Compound & Space group & Case & Method & Remark & Result \\
\hline
a free-standing (101) film of 8 cation layers cut from polar orthorhombic (Pca21) HfO2 & - & polar axis c, with 3 H2O taken up on each face and 1 × (H⁺ taken off on the positive face and H⁺ added on the negative face) per 36 Å² cell & LDA on r2SCAN+rVV10 geometries & not checked against measurements & surface formation energy (mean of both faces, relative to the crystal and free H2O at 0 K) -0.4 J/m²; relative energy (references: bulk monoclinic P21/c and free H2O, 0 K) -76.5 meV per cation; bulk energy of the parent phase with respect to monoclinic P21/c bulk 48.6 meV per cation; reaction energy per cell of the bare film taking up H2O (negative when exothermic) -12.025 eV \\
NbSi2 (niobium disilicide) & P6_422 & (11-20) slab, outer planes as cut: NbSi2/Nb2Si2/Si2/NbSi2 at depths of 0.0/1.2/1.3/2.4 Å & r2SCAN+rVV10//rev-vdW-DF2 & not checked against measurements & surface formation energy 2.5 J/m² \\